At the r²SCAN+rVV10 level, the etch step (*Si)(*SiH)2SiCl + HCl(g) → (*SiH)2SiCl2 + *SiH (HCl breaking the Si-Si back bond) on Si(110) surface with each topmost Si atom bonded to one H atom (in-plane cell area of 1.25 nm²) shows a Δμ⊥ per cell (initial surface → TS, outward positive) of -0.01 e Å, a Hirshfeld charge on the reacting Cl atom at the transition state of 0.12 e, a Hirshfeld charge on the reacting H atom at the transition state of 0.07 e and a dipole change Δμ per cell along the outward surface normal (adsorbed-product state minus starting surface) of -0.14 e Å.